Computed values

| compound | symmetry | case | method | remark | result |
|---|---|---|---|---|---|
| amorphous InGaZnO₄ (a-InGaZnO₄) | - | O atom (neighbours Ga at 1.82 Å (which has 5 O), Zn at 1.94 Å (4 O), In at 2.09 Å (5 O); 2.69 Å from the defect) at an O vacancy holding one H (charge -1; as H on metal; the missing O was bonded to 2 In and 2 Zn; nearest metals Zn at 1.6 Å, Zn at 2.2 Å, In at 2.3 Å, In at 2.6 Å and Zn at 3.1 Å) | LAK ΔSCF on r2SCAN geometries | not checked against measurements; a learned potential made the glass; it may ionize in a larger cell; metals trap two of the electrons, and in HSE06 such forms are almost never as stable as charge +1; includes a lasting rearrangement of the glass; without the cell's charged background, about 0.2 eV higher per unit of positive charge | ΔBE(O 1s) relative to the O mean in the defect-free film -0.53 eV |
| Ag | Fm-3m | jump of one solute Fe atom into a neighboring Ag vacancy, 2.9 Å jump with fractional vector 0, 0.5, 0.5 | DFT-PBEsol | not checked against measurements | migration barrier 0.71 eV |
| free pair of neutral sulfur and niobium atoms | - | lowest state found, E(AB) − E(A) − E(B) | scalar-relativistic MP2 | not checked against measurements | E_int at R = 0.2 Å 11828.2 eV; E_int at R = 0.3 Å 4741.1 eV; E_int at R = 0.35 Å 3296.2 eV; E_int at R = 0.4 Å 2367.2 eV; E_int at R = 0.45 Å 1688.4 eV; E_int at R = 0.5 Å 1227.9 eV |
| 3C-silicon carbide | F4̄3m, #216 | hydrogen at an interstitial site, in the lowest-energy configuration along its migration path | hybrid DFT (HSE06) | not checked against measurements | minimum principal component of the elastic dipole tensor, charge state +1, Fermi level at the valence band maximum (positive for expansion) -1.3 eV; intermediate principal value of the elastic dipole tensor (positive = expansive) for charge state +1, Fermi level at the VBM 4.1 eV; largest principal value of the elastic dipole tensor in charge state +1 with the Fermi level at the VBM (positive for lattice expansion) 5.1 eV |
| an isolated pair of neutral Hg and Bi atoms | - | lowest electronic state found | scalar-relativistic r2SCAN | - | energy of the highest occupied orbital at an internuclear distance of 1.6 Å -4.99 eV; energy of the highest occupied orbital at an internuclear distance of 1.8 Å -4.73 eV; energy of the highest occupied orbital at an internuclear distance of 2 Å -4.55 eV; energy of the highest occupied orbital at an internuclear distance of 2.2 Å -4.40 eV; energy of the highest occupied orbital at an internuclear distance of 2.4 Å -4.26 eV; energy of the highest occupied orbital at an internuclear distance of 2.6 Å -4.47 eV |
| diffusion of the Co self-interstitial along the coincidence interface of Si-terminated CoSi2(111) with two sheets of graphene | - | commensurate 3:7 surface cells, θ = 10.9°, ε(graphene) = 0.1%, 0.1% | rev-vdW-DF2 | the same calculation in r2SCAN missed its lab check; an idealized interface; not relaxed in its magnetic state; a lower path may exist | Em along [1̄01] 1.73 eV; Em along [12̄1] 1.73 eV; minimum migration barrier over directions, relative to the bulk value -0.68 eV; migration barrier in the easiest direction minus the bulk's, plus the segregation energy -0.96 eV |
| a single Au adatom on Ni(111) | - | - | transition-state theory on RPBE | the same calculation in r2SCAN+rVV10 missed its lab check on barriers; only a scale, as the barrier is under 3 kT | hop frequency per pathway in the easiest direction at 25 °C 5e+10 s⁻¹; hop frequency per pathway in the easiest direction at 100 °C 9.2e+10 s⁻¹; hop frequency per pathway in the easiest direction at 250 °C 1.8e+11 s⁻¹; hop frequency per pathway in the easiest direction at 400 °C 2.7e+11 s⁻¹ |
| ZrNiAl-type LaPtSn | - | cell and coordinates from the r²SCAN meta-GGA | DFT-PBEsol | - | product of bulk resistivity and electron mean free path for current along a, with constant mean free path 66.8 ×10⁻¹⁶ Ω m²; (ρ₀λ)_c, constant mean free path 25.4 ×10⁻¹⁶ Ω m²; resistivity-mean free path product ρλ in the constant-λ approximation (from the orientationally averaged conductivity) 43.3 ×10⁻¹⁶ Ω m² |
| gaseous Cr(OH) | - | name: hydroxochromium | ωB97X-D3(BJ) | - | harmonic vibrational frequency of mode 1 of 3 (ascending order) 587 1/cm; harmonic vibrational frequency of mode 2 of 3 (ascending order) 649 1/cm; harmonic vibrational frequency of mode 3 of 3 (ascending order) 3912 1/cm |
| Cu | Fm-3m | free-standing 1.35 nm diameter [100] nanowire, 45 atoms per repeat | DFT (r2SCAN) | - | fractional coordination loss 1 − ⟨Z⟩/Z_bulk of the ideal cut (neighbors within 3.03 Å) 19 %; proportion of under-coordinated atoms in the unrelaxed, as-cut geometry 53 % |
| gas-phase dissociative ionization e⁻ + Pt(PMe3) → Pt + PMe3⁺ + 2 e⁻ | - | - | CCSD(T)//ωB97X-D3(BJ) | not checked against measurements; includes a large, rough spin-orbit shift; a ground state's spin is unsure | minimum energy thermochemically required for the reaction at 0 K 11.19 eV |
| Si₀.₅Ge₀.₅(100)-2×1 surface with one hydrogen atom bonded to each end of every dimer | - | SiH4 adsorbed, lateral cell area: 1.22 nm² | transition-state theory on HSE06-D3(BJ)//r2SCAN+rVV10 | not checked against measurements; one random arrangement of the alloy | Arrhenius activation energy of molecular desorption at 250 °C 0.20 eV; common logarithm of k_des in s⁻¹ for the molecularly adsorbed species leaving intact at 150 °C 11.3; common logarithm of k_des in s⁻¹ for the molecularly adsorbed species leaving intact at 250 °C 11.8; common logarithm of k_des in s⁻¹ for the molecularly adsorbed species leaving intact at 350 °C 12.1; common logarithm of k_des in s⁻¹ for the molecularly adsorbed species leaving intact at 450 °C 12.3 |
| CH3C(O)2CHC(CH3)O adsorbed on Rh(211) | - | - | rev-vdW-DF2 | - | shortest C-Rh distance (adsorbate C, surface Rh) 2.12 Å; shortest O-Rh distance (adsorbate O, surface Rh) 2.05 Å; longest C-C bond length in the adsorbate 1.54 Å; longest intra-adsorbate C-O bond length 1.43 Å |
| short-circuited capacitor of tetragonal P4mm BaTiO₃(001) with Co-terminated CoAl(001) electrodes | - | 17 cation layers, TiO₂-terminated, CsCl-type CoAl strained to match the film, abrupt interfaces, single domain, layers numbered from the interface the polarization points away from | r2SCAN+rVV10 | not checked against measurements | g(EF) for cation layer 7 0.00015 per eV per cation; g(EF) for cation layer 8 2.8e-06 per eV per cation; g(EF) for cation layer 9 0.00015 per eV per cation; g(EF) for cation layer 10 7.8e-06 per eV per cation; g(EF) for cation layer 11 0.00097 per eV per cation; g(EF) for cation layer 12 5.8e-05 per eV per cation |
| amorphous mixed oxide of indium, gallium and zinc in the atomic proportions 1:1:2 | - | O atom (bonded to 1 In, 1 Ga and 1 Zn; 3.76 Å from the defect) at interstitial H (charge -1; as a hydroxyl; nearest metals Zn at 2.3 Å, Zn at 2.4 Å, In at 2.5 Å, Zn at 2.8 Å and Zn at 3.1 Å) | LAK on r2SCAN geometries | such values missed their lab check; a learned potential made the glass; metals trap two of the electrons, and in HSE06 such forms are almost never as stable as charge +1 | ¹⁷O C_Q 3.31 MHz |
| beta-silicon nitride | - | carbon-for-nitrogen substitution neighboring oxygen at an interstitial site, most stable configuration of each charge state | hybrid DFT (HSE06) | not checked against measurements | ΔEf (q = -1, EF = E_VBM) at a hydrostatic volume change ΔV/V0 = -1.5% 95 meV; ΔEf (q = -1, EF = E_VBM) at a hydrostatic volume change ΔV/V0 = +1.5% -99 meV; change in defect formation energy at -2% biaxial strain in the (001) plane for charge state -1, with the Fermi level at the VBM 0 meV; change in defect formation energy at +2% biaxial strain in the (001) plane for charge state -1, with the Fermi level at the VBM -31 meV; E_form(ε = -1%) − E_form(ε = 0), uniaxial σ ∥ [100], q = -1, EF = EV, lowest-energy orientation -49 meV; E_form(ε = +1%) − E_form(ε = 0), uniaxial σ ∥ [100], q = -1, EF = EV, lowest-energy orientation -33 meV |
| amorphous indium-zinc oxide (1:3 In:Zn) | - | Zn atom (neighbours O at 1.90, 1.93 and 2.11 Å; H at 1.55 Å; nearest metal Zn at 2.55 Å; 1.55 Å from the defect) at an O vacancy holding one H (charge -1; as H on metal; the missing O was bonded to 1 In and 3 Zn; nearest metals Zn at 1.5 Å, Zn at 2.0 Å, Zn at 2.1 Å, In at 2.1 Å and In at 3.5 Å) | DFT (r2SCAN) | not checked against measurements; a learned potential made the glass; it may ionize in a larger cell; metals trap two of the electrons, and in HSE06 such forms are almost never as stable as charge +1; without the cell's charged background, about 0.2 eV higher per unit of positive charge; with the core hole its sign may differ | Zn 1s binding energy shift in the initial-state approximation, relative to the Zn mean in the pristine film 0.88 eV; initial-state ΔBE(Zn 1s) vs. the same atom without the defect 0.86 eV |
| gas-phase dissociative electron attachment e⁻ + EtSH → C2H5⁻ + SH | - | parent molecule: ethanethiol | r2SCAN-D4//ωB97X-D3(BJ) | not checked against measurements | minimum energy thermochemically required for the reaction at 0 K 3.32 eV |
| clean RuAl(110) | - | F atom (bonded to Ta; F-Ta 1.88 Å) of intact adsorbed TaF5, coverage = 1.00/nm2 | r2SCAN on r2SCAN+rVV10 geometries | - | ground-state Bader charge of F -0.62 e |
| single Ni adatom on freestanding 1H-MoS₂ monolayer with a vertical O_S + O_S substitutional pair | - | in its adsorbed configuration | r2SCAN+rVV10 | this method missed its lab check | distance of the atom from the monolayer mid-plane 2.38 Å |
| gaseous HfCp(OMe)3 | - | name: (cyclopentadienyl)trimethoxohafnium | r2SCAN-D4//ωB97X-D3(BJ) | not checked against measurements | VIE 8.13 eV; adiabatic ionization energy (AIE) 7.77 eV |
| bare (110) surface of rutile SnO₂ | - | reaction Sn* + 4 CH3OH(g) → Sn vacancy holding 4 H + Sn(OCH3)4(g) at a top Sn atom (originally bonded to 5 O), lateral cell area of 1.29 nm² | ωB97M-V//r2SCAN+rVV10 | r2SCAN+rVV10 missed its lab check on which materials etch; sensitive to the slab's thickness | overall reaction energy, normalised to the number of atoms removed -0.36 eV |
| TiN(111) with a full O layer on the sites of the next N layer and one third of the O terminated by H, versus amorphous SiO₂ (4.1 OH/nm²) | - | initial uptake of MoCl5 after the inhibitor (dimethylamino)trimethylsilane (100 Pa; a layer with a one-molecule gap in each cell wherever it stays), p_precursor = 10 Pa | transition-state theory on rev-vdW-DF2//r2SCAN+rVV10 (no better than guessing on published processes) | this method missed its lab check on sticking probabilities; first steps on ideal surfaces, not a film's selectivity; one patch of a glass that a learned potential made; the slab has a lower form; this approach missed its lab check on selectivity; uptake on oxidised TiN is rough | log10 of the uptake rate ratio, surface-oxidized TiN versus SiO₂, 250 °C 8.4 |
| silicon (100)-(2×1) surface, dimer dangling bonds each saturated by one H | - | reaction Si-H* + InMe3 → Si-InMe2* + CH4 (ligand exchange on a hydrogen-ended surface), 1.18 nm² slab cell | transition-state theory on ωB97M-V//r2SCAN+rVV10 | not checked against measurements | log10 k (s⁻¹) for barrier crossing from the adsorbed state, 300 °C 0.4; log10 k (s⁻¹) for barrier crossing from the adsorbed state, 400 °C 2.2 |